Computed values

tetragonal NiHfY (space group P4/nmm)
functional: DFT-PBEsol
volume: 21 Å^3/atom

tetragonal PdRhIr5Cr (space group P4/mmm)
functional: DFT-r2SCAN
volume: 14 Å^3/atom